r2SCAN+rVV10 gives Ni(CO)4/α-cristobalite SiO2(101), single-silanol density 4.9 nm⁻² (molecularly adsorbed at 0.61 per nm²) (remark: this method missed its lab check) an electronic adsorption energy ΔE_ads, exothermic negative of -0.50 eV.

HSE06-D3//r2SCAN+rVV10 gives PCl3 on the hydroxylated (001) facet of anatase-phase TiO2 carrying 4.7 terminal OH groups per nm² (molecularly adsorbed at 0.78 per nm²) (remark: not checked against measurements; the real surface's reconstruction is left out) an electronic adsorption energy ΔE_ads, exothermic negative of -0.67 eV.

rev-vdW-DF2 predicts that CH3* on Rh(211) (remark: this method missed its lab check) has an adsorbate binding energy (negative = attractive) of -2.43 eV and an energy of formation from CH4(g) and H2(g) of 0.03 eV.

RPA+rSE@PBEsol//r2SCAN+rVV10 predicts that SiMe3(OMe) adsorbed on hydroxylated α-Al2O3(0001), with 15.3 bridging OH per nm² (molecularly adsorbed at 0.73 per nm²) (remark: not checked against measurements) has an electronic adsorption energy ΔE_ads, exothermic negative of -0.68 eV.